DFT results

1. NdSb₂ (space group Cmce): DFT (r2SCAN) plasma energy ħω_p (r2SCAN) 3.87 eV, electrical resistivity of a square nanowire 8 nm wide at 300 K (r2SCAN) 32.1 uOhm cm, phonon-limited resistivity at 77 K from the Ziman formula (r2SCAN) 8.50 uOhm cm, τ_Drude (300 K, r2SCAN) 8.1 fs, r2SCAN phonon-limited TCR at 300 K 0.343 % per K, resistivity anisotropy ρ_max/ρ_min (r2SCAN) 20.64
2. Sc₈ZrN₆ (space group R3̄): DFT (r2SCAN) plasma energy ħω_p (r2SCAN) 3.22 eV, electrical resistivity of a square nanowire 8 nm wide at 300 K (r2SCAN) 31.7 uOhm cm, phonon-limited resistivity at 77 K from the Ziman formula (r2SCAN) 1.19 uOhm cm, Drude transport lifetime τ_tr at T = 300 K 19.5 fs, r2SCAN phonon-limited TCR at 300 K 0.473 % per K, resistivity anisotropy ρ_max/ρ_min (r2SCAN) 5.85
3. Sc₅SbSe₅ (space group Cm), spin-orbit: if heavy: the bands' velocities (r²SCAN, with PBEsol's spin-orbit correction) plasma energy ħω_p (r2SCAN) 3.49 eV
4. La₅B₂N₆ (space group C2/m): DFT (r2SCAN) plasma energy ħω_p (r2SCAN) 1.91 eV, electrical resistivity of a square nanowire 8 nm wide at 300 K (r2SCAN) 65.0 uOhm cm, phonon-limited resistivity at 77 K from the Ziman formula (r2SCAN) 5.83 uOhm cm, τ_Drude (300 K, r2SCAN) 23.7 fs, r2SCAN phonon-limited TCR at 300 K 0.434 % per K, resistivity anisotropy ρ_max/ρ_min 6.87
5. W₃Si₄ (space group I4/mmm): the bands' velocities (r²SCAN, with PBEsol's spin-orbit correction) plasma energy ħω_p (r2SCAN) 2.55 eV
6. YPt₇Si₂ (space group I4/mmm): the bands' velocities (r²SCAN, with PBEsol's spin-orbit correction) plasma energy ħω_p (r2SCAN) 3.91 eV
7. La₄Zn₂O (space group I4/mmm): DFT (r2SCAN) plasma energy ħω_p (r2SCAN) 2.42 eV, electrical resistivity of a square nanowire 8 nm wide at 300 K (r2SCAN) 82.5 uOhm cm, phonon-limited resistivity at 77 K from the Ziman formula (r2SCAN) 10.47 uOhm cm, τ_Drude (300 K, r2SCAN) 15.9 fs, phonon-limited (1/ρ)(dρ/dT) at T = 300 K 0.349 % per K, resistivity anisotropy ρ_max/ρ_min (r2SCAN) 1.12
8. HfTi2C3 (space group Immm): the bands' velocities (r²SCAN, with PBEsol's spin-orbit correction) plasma energy ħω_p (r2SCAN) 3.55 eV
9. Sc3Hf4N8 (space group C2/m): DFT (r2SCAN) plasma energy ħω_p (r2SCAN) 3.91 eV, electrical resistivity of a square nanowire 8 nm wide at 300 K (r2SCAN) 38.1 uOhm cm, phonon-limited resistivity at 77 K from the Ziman formula (r2SCAN) 1.74 uOhm cm, τ_Drude (300 K, r2SCAN) 14.8 fs, phonon-limited (1/ρ)(dρ/dT) at T = 300 K 0.475 % per K, resistivity anisotropy ρ_max/ρ_min (r2SCAN) 1.05
10. La5AlTe4 (space group I4/m): DFT (r2SCAN) plasma energy ħω_p (r2SCAN) 2.87 eV, electrical resistivity of a square nanowire 8 nm wide at 300 K (r2SCAN) 53.1 uOhm cm, phonon-limited resistivity at 77 K from the Ziman formula (r2SCAN) 7.45 uOhm cm, τ_Drude (300 K, r2SCAN) 15.0 fs, r2SCAN phonon-limited TCR at 300 K 0.351 % per K, resistivity anisotropy ρ_max/ρ_min (r2SCAN) 1.34
11. DyPtSi (space group Pnma): DFT (r2SCAN) plasma energy ħω_p (r2SCAN) 4.17 eV, electrical resistivity of a square nanowire 8 nm wide at 300 K (r2SCAN) 34.4 uOhm cm, phonon-limited resistivity at 77 K from the Ziman formula (r2SCAN) 6.28 uOhm cm, τ_Drude (300 K, r2SCAN) 8.2 fs, phonon-limited (1/ρ)(dρ/dT) at T = 300 K 0.357 % per K, resistivity anisotropy ρ_max/ρ_min (r2SCAN) 2.20
12. Ti6C5 (space group C2/m): DFT (r2SCAN) plasma energy ħω_p (r2SCAN) 3.46 eV, electrical resistivity of a square nanowire 8 nm wide at 300 K (r2SCAN) 28.6 uOhm cm, phonon-limited resistivity at 77 K from the Ziman formula (r2SCAN) 0.55 uOhm cm, τ_Drude (300 K, r2SCAN) 25.2 fs, r2SCAN phonon-limited TCR at 300 K 0.543 % per K, resistivity anisotropy ρ_max/ρ_min 1.35